Computed values

Within PET-OMat-S (machine-learned potential), the (110) surface of HgMgS2 in P4/mmm (8.0 Å film) is found to have a specific surface energy of 0.2 J m⁻².